First-principles data

At the r2SCAN meta-GGA level, amorphous In–Ti mixed oxide, In:Ti = 5:1 in at.% (remark: a learned potential made the glass; not checked against measurements) shows a 4-fold coordinated Ti fraction of 7 %, a 5-fold coordinated Ti fraction of 57 %, a 6-fold coordinated Ti fraction of 35 % and a 7-fold coordinated Ti fraction of 2 %.